Calculations on a W-on-Hf substitution next to H at an interstitial site in baddeleyite-type hafnium oxide (charge 0, spin 1/2, about C1 symmetry, nucleus: Hf with 7 O at 2.04 to 2.26 Å, 3.34 Å from the atom with the most spin) with r2SCAN on HSE06 geometries (remark: hardly checked against measurements for such a metal; the isotropic part lacks core polarization) yield a ¹⁷⁷Hf isotropic hyperfine parameter a_iso of 8.96 MHz and a ¹⁷⁷Hf anisotropic hyperfine parameter b (A∥ = a + 2b) of -0.26 MHz.